Q: What does r2SCAN on r2SCAN+rVV10 geometries give for a free-standing (001) slab of tetragonal (P42/nmc) ZrO₂ with 6 cation layers (orientation given for a 3.6 × 3.6 × 5.2 Å bulk cell, each surface carrying 4 adsorbed H₂O per 26 Å²) (remark: the same calculation in r2SCAN+rVV10 missed its lab check; it may have no barrier to the lower form; only metastable)?
A: The surface energy (mean of both faces, relative to the crystal and free H2O at 0 K) is -0.80 J/m² and the energy change from the bare film (per H2O taken up, negative if favorable) is -0.879 eV.

Q: What does LDA on r2SCAN+rVV10 geometries give for a free-standing HfO₂ slab (parent phase: polar orthorhombic Pca21, orientation: (010), cation layers: 6) (polar axis: c, surface substitution: one O by 2 F, substitutions per face: 1, cell area: 26 Å²) (remark: not checked against measurements)?
A: The surface energy (mean of both faces, relative to the crystal and free HF and H2O at 0 K) is 0.51 J/m², the energy relative to the bulk monoclinic (P21/c) phase and free HF and H2O at 0 K is 188.1 meV per cation, the energy of the crystal that it was cut from relative to the bulk monoclinic (P21/c) phase is 48.6 meV per cation, the energy change from the bare film (per O replaced by 2 F, taking up HF and giving off H2O, negative if favorable) is -2.664 eV and the magnitude of the difference between its faces' vacuum levels is 0.01 eV.

Q: What does r2SCAN on r2SCAN+rVV10 geometries give for a free-standing (-101) film of 7 cation layers cut from monoclinic (P21/c) Hf0.5Zr0.5O2 (Hf and Zr in alternate planes, bare) (remark: not checked against measurements)?
A: The surface energy (mean of both faces) is 1.54 J/m², the energy relative to the bulk monoclinic (P21/c) phase is 479.7 meV per cation and the magnitude of the difference between its faces' vacuum levels is 0.02 eV.